{"formula": "rhombohedral ordered Cd0.5Zn0.5Te0.75Se0.25", "sg": "R3m, no. 160", "xc": "DFT (r2SCAN)", "remark": "doubtful: it includes the strain energy of another functional's geometry", "energy of mixing from CdZnTe2 and CdZnSe2 in the R3m structure [meV/atom]": 35.80}